Simulation summary

Crystal, Space group, Method, Remark, Result
Ru4Ge3Si, R3, DFT-PBE, doubtful: it includes the strain energy of another functional's geometry, energy of formation -0.32 eV per atom
ScTlSe2, R-3m, DFT-PBEsol, without LO-TO splitting, top optical phonon 264 cm⁻¹